Calculated properties

We ran the RPA on a reaction (on r²SCAN's orbitals) on CsMgH3 (space group Pmmn) and found that its mean ΔE_RPA for complete H₂ loss is 1.18 eV per molecule. When Na₃BeH₅ (space group I4/mcm) is calculated with the RPA on a reaction (on r²SCAN's orbitals, with some energies from r²SCAN+rVV10) (remark: from its rivals), the mean ΔE_RPA for complete H₂ loss is 1.18 eV per molecule. We ran the RPA on a reaction (on r²SCAN's orbitals, with some energies from r²SCAN) on Cs₃Mg₂H₇ (space group I4/mmm) (remark: from its rivals) and found that its mean ΔE_RPA for complete H₂ loss is 1.25 eV per molecule. When potassium gallium hydride (KGaH₄) (space group Pnma) is calculated with the RPA on a reaction (on r²SCAN's orbitals), the mean ΔE_RPA for complete H₂ loss is 0.53 eV per molecule. We ran the RPA on a reaction (on r²SCAN's orbitals, with some energies from r²SCAN) on ordered Na₀.₈Li₀.₂H (space group Immm) (remark: from its rivals) and found that its mean ΔE_RPA for complete H₂ loss is 1.41 eV per molecule. We ran the RPA on a reaction (on r²SCAN's orbitals, with some energies from r²SCAN+rVV10) on Na3(BH4)2 (space group R-3m) (remark: from its rivals) and found that its mean ΔE_RPA for complete H₂ loss is 1.09 eV per molecule. When Rb₂AlH₅ (space group Pnma) (reaction: emptying_H2) is calculated with the RPA on a reaction (on r²SCAN's orbitals, with some energies from r²SCAN) (remark: from its rivals), the mean ΔE_RPA for complete H₂ loss is 1.01 eV per molecule. When Cs₂SiH₆ (space group Fm3̄m) is calculated with the RPA on a reaction (on r²SCAN's orbitals, with some energies from r²SCAN) (remark: with the correction of another form of a product), the mean ΔE_RPA for complete H₂ loss is 0.72 eV per molecule.